Calculations on an O atom (neighbours Zn at 1.83 Å (which has 3 O), Zn at 1.86 Å (4 O), Zn at 1.91 Å (4 O); 2.89 Å from the defect) at an O vacancy (charge +2; the missing O was bonded to 1 In, 1 Ga and 1 Zn; nearest metals Zn at 2.2 Å, Ga at 3.0 Å, Zn at 3.4 Å, In at 3.4 Å and Zn at 3.4 Å) in reduced-density amorphous InGaZnO₄ (ρ = 5.24 g cm⁻³) with r²SCAN (remark: such values missed their lab check; a learned potential made the glass; the structure isn't a minimum in HSE06; includes a lasting rearrangement of the glass) yield a ¹⁷O C_Q of 4.51 MHz and an asymmetry parameter η of the electric field gradient tensor of 0.32.
With r2SCAN+rVV10, we obtain for the reaction O-[C4H12NSi]* + HfCpCl3 → O-Hf(C5H5)Cl2* + [C4H12NSi]Cl (HfCpCl3 = trichloro(cyclopentadienyl)hafnium) at a full inhibitor layer of bis(dimethylamino)dimethylsilane (bound by SiMe2(NMe2)2 + H* → SiC4H12N* + C2H7N; 2.1 per nm²) on amorphous SiO₂ surface bearing 4.1 OH groups per nm² (surface cell area 1.45 nm²) (remark: not checked against measurements; one patch of a glass that a learned potential made; the slab has a lower form) a transition-state level, with the zero of energy at the separated reactants of 1.55 eV, an E_a from the adsorbed state of 2.32 eV, a reaction energy with the products still adsorbed, referenced to the separated reactants of 0.87 eV and an energy of the separated products relative to the separated reactants of 0.26 eV.